At the r²SCAN+rVV10 level, TiAgCs<sub>2</sub>F<sub>6</sub> [Fm-3m, No. 225] (on the lattice of Rb2AgTiF6) shows a magnetic moment per atom of 0.10 μB/atom.

At the PET-MAD-S 1.6 (machine-learned potential) level, InTa<sub>4</sub>Te<sub>4</sub>Se<sub>4</sub> [F-43m, No. 216] shows a formation energy from the elements of -0.67 eV/atom.

According to MACE-MPA-0 (machine-learned potential), SnSrSe<sub>3</sub> [P6<sub>3</sub>mc, No. 186] has a formation energy from the elements of -0.86 eV/atom.

At the PBE level, LiZn2 [P63/mmc] shows a calculated bandgap of 0.00 eV.

According to Tersoff (force field), Ge<sub>2</sub>Si [I-4m2, No. 119] (-1% biaxial strain in the (110) plane) (remark: without LO-TO splitting) has a highest Γ-point phonon frequency of 450 cm⁻¹.

According to HSE06@PBE, NbBiC<sub>2</sub> [P6<sub>3</sub>mc, No. 186] (at 1 GPa) has a calculated smallest valence-to-conduction band gap at the same k-point of 1.340 eV.

According to r2SCAN, CoMnP<sub>2</sub>O<sub>7</sub> [C2, No. 5] has a highest spin magnetic moment among all atomic sites of 4.590 μB.

At the LDA level, NaBiF4 [R-3m] (remark: doubtful) shows a m<sub>e</sub>* of 1.38 m_e.